Computed values

Crystal; Symmetry; Functional; Remark; Alloy formation enthalpy from the P31m parent compounds Cd6S5Se and Cd6Te5Se [meV atom⁻¹]
Cd6Te3S2Se; Cm; LDA; doubtful: it includes the strain energy of another functional's geometry; 16.14